Computed values

According to TPSS, BaAl3GaO7 in P63 (remark: doubtful: it includes the strain energy of another functional's geometry) has a formation energy of -2.9 eV per atom.